* Cu(dmap)2 adsorbed on Al-terminated θ-CuAl2(001) precovered with 5.5 CH3 per nm², 1.83 nm² cell, dmap: 1-dimethylamino-2-propoxide: rev-vdW-DF2 (remark: the surface itself rearranges; the layer rearranges into a higher form than its reference, and a lower one may exist) Cu–N bond length in the adsorbate 2.06 angstrom